First-principles data

crystal  symmetry  theory  remark  ΔH_mix relative to SiGeO₄ (P-4m2) and SiWO₄ (P-4m2) [meV/atom]
Si₂WGeO₈  I-42m  RPBE  doubtful: it includes the strain energy of another functional's geometry  -19.13